{"compound": "(2×1)-reconstructed Si(100) surface with each dimer atom capped by one H", "system": "N atom (in C6H18N3Zr; bonded to 2 C and Zr; one of 3 alike) of the adsorbed product of the step Si-H* + Zr(NMe2)4 → Si-Zr(NMe2)3* + HNMe2, coverage = 0.85/nm2", "method": "PBEsol ΔSCF on r2SCAN+rVV10 geometries", "remark": "its lab check passed, but had no case like this; the product may have lower forms", "core-level N 1s binding energy (from the vacuum level of the adsorbate-free surface, calibrated to one measured line) [eV]": 403.12}
{"compound": "association complex formed by WOF4 and AlCl3 in the gas phase before they exchange ligands to yield WOClF3 and AlCl2F", "system": "spin multiplicity 1", "method": "ωB97M-V//ωB97X-D3(BJ)", "remark": "not checked against measurements", "enthalpy at 298 K relative to the separated reactants [kJ/mol]": -71.9}
{"compound": "SiC", "space_group": "F-43m", "system": "slip by 1/2[110] on (001), between atomic planes 1.09 Å apart", "method": "LDA on r2SCAN geometries", "remark": "not checked against measurements", "unstable stacking fault energy (relaxed only along the normal) [mJ/m²]": 7062}
{"compound": "fluorinated wurtzite ZnO(10-10), with 11.9 F per nm²", "system": "ligand transfer F* + GaCl3 → Cl* + GaFCl2, which hands Cl to a top Zn atom (originally bonded to 4 F and 1 O), 1.34 nm² cell", "method": "transition-state theory on rev-vdW-DF2//r2SCAN+rVV10", "remark": "r2SCAN+rVV10 missed its lab check on barriers; a higher saddle may lie on the way; a lower path may exist; a surface atom is also pulled from its site; the barrier may be largely the molecule's release from another site; the products lie above the transition state; the surface is metastable, as it has a lower form", "log10 of the rate of crossing the barrier in s⁻¹ (from the gas at 1 Torr, per free site, 150 °C)": 3.0, "log10 of the rate of crossing the barrier in s⁻¹ (from the gas at 1 Torr, per free site, 250 °C)": 2.6, "log10 of the rate of crossing the barrier in s⁻¹ (from the gas at 1 Torr, per free site, 350 °C)": 2.4, "log10 of the rate constant of crossing the barrier in s⁻¹ (from the adsorbed state, 150 °C)": 6.9, "log10 of the rate constant of crossing the barrier in s⁻¹ (from the adsorbed state, 250 °C)": 8.1, "log10 of the rate constant of crossing the barrier in s⁻¹ (from the adsorbed state, 350 °C)": 9.0}
{"compound": "Ta2N", "space_group": "P-3m1", "system": "randomly distributed substitutional Ti on Ta sites, 18% of Ta sites, equivalent to 12.1 per 100 total lattice sites", "method": "DFT-PBEsol", "shortest distance from Ti to the nearest Ti [Å]": 2.92, "shortest distance from Ti to the nearest N [Å]": 2.08, "shortest distance from Ti to the nearest Ta [Å]": 2.94, "shortest distance from N to the nearest N [Å]": 2.97, "shortest distance from N to the nearest Ta [Å]": 2.13, "shortest distance from Ta to the nearest Ta [Å]": 2.90}
{"compound": "InGaZnO4 (amorphous, low density, 5.53 g/cm³)", "system": "O atom (bonded to 1 In, 1 Ga and 2 Zn; 2.72 Å from the defect) at an O vacancy (charge +2; the missing O was bonded to 1 Ga and 3 Zn; nearest metals Ga at 2.3 Å, Zn at 2.6 Å, Zn at 3.1 Å, Zn at 3.5 Å and Ga at 3.6 Å)", "method": "DFT-r2SCAN", "remark": "such values missed their lab check; a learned potential made the glass; the sign means little, as η is near 1", "quadrupole coupling C_Q of ¹⁷O [MHz]": -3.79, "field-gradient asymmetry η": 0.95}
{"compound": "wurtzite GaN", "space_group": "P63mc", "system": "Tc on Ga's site, net spin 2 μB at charge +2 and 1 μB at charge +1", "method": "HISS", "remark": "such values missed their lab check", "relaxation energy (charge +2, from the geometry of charge +1) [eV]": 0.60, "Huang Rhys factor (charge +2, from the geometry of charge +1)": 12, "effective phonon energy (charge +2, along the +2/+1 configuration coordinate) [meV]": 46, "relaxation energy (charge +1, from the geometry of charge +2) [eV]": 0.60, "Huang Rhys factor (charge +1, from the geometry of charge +2)": 12, "effective phonon energy (charge +1, along the +2/+1 configuration coordinate) [meV]": 45}
{"compound": "clean Mo(110)", "system": "reaction [C6H6N]* + Mo(NtBu)2(NMe2)2 → NMe2* + [C6H6N]Mo(NtBu)2(NMe2)* (Mo(NtBu)2(NMe2)2 = bis(tert-butylimido)bis(dimethylamido)molybdenum) at a full inhibitor layer of aniline (bound by aniline → C6H6N* + ½ H2; 2.6 per nm²), less one molecule per cell,, at a gas pressure of 10 Pa, in a 1.54 nm² simulation cell", "method": "transition-state theory on optB88-vdW//r2SCAN+rVV10", "remark": "not checked against measurements; an unconfirmed saddle; with estimated vibrations", "Arrhenius activation energy of the reaction from the adsorbed state (250 °C) [eV]": 0.10, "log10 of the rate constant of the reaction from the adsorbed state in s⁻¹ (250 °C)": 8.6, "log10 of the reverse rate constant in s⁻¹ (250 °C)": 4.5, "log10 of the forward rate per site in s⁻¹, ignoring the reverse reaction (250 °C)": 3.4}